DFT results

amorphous In-Ga-Zn-O (In:Ga:Zn = 4:2:3), Zn atom (bonded to 5 O at 2.05 to 2.22 Å), defect-free, quenched sample 2 | LAK on r2SCAN geometries (remark: such values missed their lab check; a learned potential made the glass; the sign means little, as η is near 1) | ⁶⁷Zn NQCC (C_Q): -9.8 MHz
low-density amorphous InGaZnO4 (4.75 g/cm³), Zn atom (bonded to 4 O; 2.86 Å from the defect) at interstitial H (charge -1; as a hydroxyl; nearest metals Zn at 2.6 Å, In at 2.8 Å, In at 2.8 Å, Zn at 2.9 Å and Zn at 3.1 Å) | LAK on r2SCAN geometries (remark: such values missed their lab check; a learned potential made the glass; it may ionize in a larger cell; metals trap two of the electrons, and in HSE06 such forms are almost never as stable as charge +1) | ⁶⁷Zn NQCC (C_Q): 20.2 MHz
amorphous In-Ga-Zn-O (In:Ga:Zn = 2:1:1), Zn atom (bonded to 4 O; 2.85 Å from the defect) at interstitial H (charge -1; as H on metal; nearest metals Zn at 1.6 Å, In at 2.0 Å, In at 2.4 Å, Zn at 2.8 Å and Ga at 3.7 Å) | DFT-r2SCAN (remark: such values missed their lab check; a learned potential made the glass; usually not the lowest form at this charge; includes a lasting rearrangement of the glass) | ⁶⁷Zn NQCC (C_Q): 20.3 MHz | electric field gradient asymmetry parameter: 0.39
amorphous In-Ga-Zn-O (In:Ga:Zn = 3:1:2), Zn atom (bonded to 5 O; 3.74 Å from the defect) at an O vacancy (charge 0; the missing O was bonded to 3 In; nearest metals In at 1.8 Å, In at 1.8 Å, In at 2.1 Å, Ga at 3.6 Å and Zn at 3.7 Å) | HSE06 on r2SCAN geometries (remark: such values missed their lab check; a learned potential made the glass) | ⁶⁷Zn NQCC (C_Q): 12.5 MHz